Q: What does PBEsol give for LaY₅Al₄ (No. 123) (remark: without LO-TO splitting)?
A: The ω_max(Γ) is 238 cm⁻¹.